crystal  space group  theory  incompressibility [GPa]
Ba2InSbO  P2_1/m, No. 11  r2SCAN+rVV10  36